Computed values

At the r2SCAN level, a Ca dopant on a Sr site in Cu3Sr2O5 (Cmmm, orthorhombic) (sublattice concentration 1/8) shows a density of states within about 0.4 eV of the Fermi level of 0.253 states/eV per atom.
According to r2SCAN, a neutral vacancy on the Pd sublattice in PdMg11Ca (C2/m, monoclinic) (52-atom host supercell) has a density of states within about 0.4 eV of the Fermi level of 0.458 states/eV per atom.
According to HISS, InPdPtZr (F-43m, cubic) has a density of states within about 0.4 eV of the Fermi level of 0.430 states/eV per atom.
According to r2SCAN+SOC, a Sb dopant on a P site (5-fold site) in CuIr4La2P3 (P-4m2, tetragonal) (sublattice concentration 1/9) has a density of states within about 0.4 eV of the Fermi level of 0.422 states/eV per atom.
According to r2SCAN+SOC, a Re dopant on a Mo site in MoSi2 (Pnma, orthorhombic) (dopant: Re, 12.5%) has a density of states within about 0.4 eV of the Fermi level of 0.115 states/eV per atom.
At the PBEsol level, a neutral B interstitial in Zr2Co2Al (Immm) (30-atom cell) shows a density of states within about 0.4 eV of the Fermi level of 0.847 states/eV per atom.
According to SG4, AlTa3B8 (P6/mmm, hexagonal) has a density of states within about 0.4 eV of the Fermi level of 0.245 states/eV per atom.
At the r2SCAN level, a Cd dopant on an Ag site in AgAu3La4 (Pm, monoclinic) (sublattice concentration 1/4) shows a density of states within about 0.4 eV of the Fermi level of 0.859 states/eV per atom.
According to PBEsol, a Cu dopant on a vanadium site (7-fold site) in V5Se4 (I4/m, tetragonal) (sublattice concentration 1/15) has a density of states within about 0.4 eV of the Fermi level of 0.689 states/eV per atom.
According to HSE06, Ni6MnFe5 (Cm) has a density of states within about 0.4 eV of the Fermi level of 0.313 states/eV per atom, a spin polarisation near the Fermi level of -27.59 % and a largest spin moment on one atom of 3.767 μB.
At the HSE03 level, Pd substituting for Nb in A15 Nb3Pt (Pm-3n) (1 in 24) shows a density of states within about 0.4 eV of the Fermi level of 0.798 states/eV per atom.
According to r2SCAN+SOC, Ti3Al4C6 (R-3m, rhombohedral) has a density of states within about 0.4 eV of the Fermi level of 0.154 states/eV per atom.
At the BLYP level, Mo2LaSi2C (P4/mmm, tetragonal) shows a density of states within about 0.4 eV of the Fermi level of 0.536 states/eV per atom.
At the optB88-vdW level, a P dopant on a Te site in PtSeTe (P21/m, monoclinic) (dopant: P, 12.5%) shows a density of states within about 0.4 eV of the Fermi level of 0.296 states/eV per atom.
At the PBEsol level, an Ag dopant on a Ni site in ZnNiPt2 (P4/mmm, tetragonal) (sublattice concentration 1/8) shows a density of states within about 0.4 eV of the Fermi level of 0.906 states/eV per atom, a spin polarisation near the Fermi level of -13.74 %, a net spin moment of the cell of 4.853 μB and a largest spin moment on one atom of 0.604 μB.
At the HSE12s level, a Ta dopant on a Ti site in A15 IrTi3 (Pm-3n, cubic) (sublattice concentration 1/24) shows a density of states within about 0.4 eV of the Fermi level of 0.919 states/eV per atom.